r²SCAN gives rhombohedral UHfZr2N4 in R3m, #160 a density of 10.82 g/cm³, an energy above competing phases of 17 meV/atom, a cohesive energy of 7.16 eV/atom and a states at Fermi level of 0.39 per eV per atom.
r²SCAN gives Bi2O2Se in I4/mmm a density of 9.43 g/cm³, an energy above competing phases of -49 meV/atom and a cohesive energy of 3.60 eV/atom.
r²SCAN gives Tl2In2Te3 in R-3m a density of 6.47 g/cm³, an energy above competing phases of 25 meV/atom, a cohesive energy of 2.66 eV/atom and a states at Fermi level of 0.04 per eV per atom.
r²SCAN predicts that SnTaO3F in Cc has a density of 7.03 g/cm³, an energy above competing phases of 11 meV/atom and a cohesive energy of 6.05 eV/atom.
r²SCAN+rVV10 predicts that Cs2RbKI4 in Pmm2 has a density of 4.29 g/cm³, an energy above competing phases of 19 meV/atom and a cohesive energy of 2.87 eV/atom.
r²SCAN gives cubic Ba2PbBiO6 in Fm-3m, #225 a density of 8.04 g/cm³, an energy above competing phases of 11 meV/atom, a cohesive energy of 4.57 eV/atom and a states at Fermi level of 0.08 per eV per atom.
r²SCAN predicts that orthorhombic Na24BeTe7F12 in Amm2, #38 has a density of 3.39 g/cm³, an energy above competing phases of 4 meV/atom and a cohesive energy of 3.40 eV/atom.
r²SCAN gives B2 YbAu a density of 13.60 g/cm³, an energy above competing phases of 22 meV/atom, a cohesive energy of 3.65 eV/atom and a states at Fermi level of 0.98 per eV per atom.